First-principles data

Co3Pt2Pd [P4/mmm], -0.8% uniaxial strain along [110] | PBEsol | magnetic moment 1.1 μB per atom
TaZrSiGe [Pmm2] | PET-OMat-S (machine-learned potential) | bulk modulus K 137 GPa
CuPt-type GaInAs2 | MACE-MPA-0 (machine-learned potential) | average volume per atom 27 A^3/atom
AlLuLa2O6 [P-6m2] | PBE | average volume per atom 15 A^3/atom
PbNbPCl, 2D sheet | RPBE (remark: doubtful) | work function Φ 3.8 eV
tantalum nitride [P6_3/mmc], on the lattice of HfN | PET-OMAD-S (machine-learned potential) (remark: without LO-TO splitting) | ω_max(Γ) 614 cm^-1
Ge3Si3N8 [C2], -2.4% biaxial strain in the (010) plane | PBE0@PBE | calculated minimum direct band gap 5.236 eV
W4S3Se5 [Cm], -0.75% biaxial strain in the (100) plane | LDA | hole effective mass (harmonic mean over directions) 0.778 m_0